r2SCAN+rVV10 run on Li2CdSi in F-43m, cubic finished: net moment = 0.0 μB/atom
r2SCAN run on BaNiO3 in P6_3cm, hexagonal finished: density = 6.12 g/cm³, energy above competing phases = -106 meV/atom, cohesive energy = 5.00 eV/atom
r2SCAN+rVV10 run on Zn2AuInSn2Te8 in P222 finished: bulk modulus = 35 GPa
r2SCAN+rVV10 run on NaGaSnP2 in P6_3mc, hexagonal finished: volume = 23 Å³/atom